| Formula | Symmetry | Case | Theory | Result |
|---|---|---|---|---|
| HfAuAl | F-43m | neutral Hf-on-Al antisite, 48-atom cell | AM05 | net spin magnetic moment per cell 0.973 μB; maximum local spin moment 0.334 μB |
| Sc2N | R-3m, No. 166 | (11-20)-oriented surface, 6.4 Å thick layer | SevenNet-0 (machine-learned potential) | specific surface energy 1.45 J m⁻² |
| Pb3SSe2 | P21/m | (100) surface, 14.8 Å film | DFT-r2SCAN | IP 4.92 eV |
| Y2CS | P63/mmc, No. 194 | (11-20)-oriented surface, 3.7 Å thick layer | DFT-PBEsol | EA 2.12 eV |